When CuCo2Ta in P3m1, #156 is calculated with GGA-PBEsol, the magnetic moment is 0.75 μB per atom.
When SnMn3 in P6_3/mmc, #194 is calculated with r2SCAN meta-GGA, the magnetic moment is 2.30 μB per atom.
We ran HSEsol on a sheet of TiCrS4 in P2/m (2 layers) and found that its magnetic moment is 0.38 μB per atom.
When nickel orthosilicate in Fd-3m, #227 is calculated with GGA-PBEsol (remark: doubtful), the magnetic moment is 0.57 μB per atom.